Computed values

a constant relaxation time in r²SCAN with spin-orbit coupling predicts that Zn₄KAsP₂ in R-3m, #166 (temperature: 300, doping: 20) has a constant-relaxation-time thermoelectric power for 10²⁰ electrons/cm³ at 300 K of -195 μV/K and a Seebeck coefficient at 300 K and a hole concentration of 10²⁰ cm⁻³ in the constant relaxation time approximation of 116 μV/K.
a constant relaxation time in r²SCAN with spin-orbit coupling predicts that AgHoPF in P4/nmm, #129 (temperature: 300, doping: 20) has a constant-relaxation-time thermoelectric power for 10²⁰ electrons/cm³ at 300 K of -41 μV/K and a Seebeck coefficient at 300 K and a hole concentration of 10²⁰ cm⁻³ in the constant relaxation time approximation of 127 μV/K.
a constant relaxation time in r²SCAN with spin-orbit coupling predicts that Bi₂Cd₂LiK in P-3m1, #164 (temperature: 300, doping: 20) has a constant-relaxation-time thermoelectric power for 10²⁰ electrons/cm³ at 300 K of -39 μV/K and a Seebeck coefficient at 300 K and a hole concentration of 10²⁰ cm⁻³ in the constant relaxation time approximation of 143 μV/K.
a constant relaxation time in r²SCAN with spin-orbit coupling gives KBaP in F-43m (temperature: 300, doping: 20) a constant-relaxation-time thermoelectric power for 10²⁰ electrons/cm³ at 300 K of -263 μV/K and a Seebeck coefficient at 300 K and a hole concentration of 10²⁰ cm⁻³ in the constant relaxation time approximation of 324 μV/K.
a constant relaxation time in r²SCAN with spin-orbit coupling gives Sn₂MgCaSr₂ in P-4m2, #115 (temperature: 300, doping: 20) a constant-relaxation-time thermoelectric power for 10²⁰ electrons/cm³ at 300 K of -137 μV/K and a Seebeck coefficient at 300 K and a hole concentration of 10²⁰ cm⁻³ in the constant relaxation time approximation of 100 μV/K.
a constant relaxation time in r²SCAN with spin-orbit coupling predicts that α-silver gallate (temperature: 300, doping: 20) has a constant-relaxation-time thermoelectric power for 10²⁰ electrons/cm³ at 300 K of -53 μV/K and a Seebeck coefficient at 300 K and a hole concentration of 10²⁰ cm⁻³ in the constant relaxation time approximation of 309 μV/K.
a constant relaxation time in r²SCAN with spin-orbit coupling gives BiCaNa in P6₃/mmc, #194 (temperature: 300, doping: 20) a constant-relaxation-time thermoelectric power for 10²⁰ electrons/cm³ at 300 K of -63 μV/K and a Seebeck coefficient at 300 K and a hole concentration of 10²⁰ cm⁻³ in the constant relaxation time approximation of 39 μV/K.
a constant relaxation time in r²SCAN with spin-orbit coupling gives mercury oxide in F-43m, #216 (temperature: 300, doping: 20) a constant-relaxation-time thermoelectric power for 10²⁰ electrons/cm³ at 300 K of -231 μV/K and a Seebeck coefficient at 300 K and a hole concentration of 10²⁰ cm⁻³ in the constant relaxation time approximation of 289 μV/K.
a constant relaxation time in r²SCAN with spin-orbit coupling gives CuGeSiP3 in Cc (temperature: 300, doping: 20) a constant-relaxation-time thermoelectric power for 10²⁰ electrons/cm³ at 300 K of -108 μV/K and a Seebeck coefficient at 300 K and a hole concentration of 10²⁰ cm⁻³ in the constant relaxation time approximation of 138 μV/K.
a constant relaxation time in PBE with spin-orbit coupling gives Hf₂BrCl in R3m, #160 (temperature: 300, doping: 20) a constant-relaxation-time thermoelectric power for 10²⁰ electrons/cm³ at 300 K of -98 μV/K and a Seebeck coefficient at 300 K and a hole concentration of 10²⁰ cm⁻³ in the constant relaxation time approximation of 21 μV/K.
a constant relaxation time in r²SCAN with spin-orbit coupling predicts that SnHgLi₂Te₄ in I-4, #82 (temperature: 300, doping: 20) has a constant-relaxation-time thermoelectric power for 10²⁰ electrons/cm³ at 300 K of -133 μV/K and a Seebeck coefficient at 300 K and a hole concentration of 10²⁰ cm⁻³ in the constant relaxation time approximation of 126 μV/K.
a constant relaxation time in PBEsol with spin-orbit coupling predicts that InTbLi₂ in Fm-3m, #225 (temperature: 300, doping: 20) has a constant-relaxation-time thermoelectric power for 10²⁰ electrons/cm³ at 300 K of -13 μV/K and a Seebeck coefficient at 300 K and a hole concentration of 10²⁰ cm⁻³ in the constant relaxation time approximation of -14 μV/K.
a constant relaxation time in r²SCAN with spin-orbit coupling predicts that TlTbLi₂ in Fm-3m, #225 (temperature: 300, doping: 20) has a constant-relaxation-time thermoelectric power for 10²⁰ electrons/cm³ at 300 K of -21 μV/K and a Seebeck coefficient at 300 K and a hole concentration of 10²⁰ cm⁻³ in the constant relaxation time approximation of -20 μV/K.
a constant relaxation time in r²SCAN with spin-orbit coupling predicts that ZnTbSbTe in P3m1, #156 (temperature: 300, doping: 20) has a constant-relaxation-time thermoelectric power for 10²⁰ electrons/cm³ at 300 K of -153 μV/K and a Seebeck coefficient at 300 K and a hole concentration of 10²⁰ cm⁻³ in the constant relaxation time approximation of 62 μV/K.
a constant relaxation time in r²SCAN with spin-orbit coupling predicts that InRhK₂H₆ in Fm-3m, #225 (temperature: 300, doping: 20) has a constant-relaxation-time thermoelectric power for 10²⁰ electrons/cm³ at 300 K of -240 μV/K and a Seebeck coefficient at 300 K and a hole concentration of 10²⁰ cm⁻³ in the constant relaxation time approximation of 48 μV/K.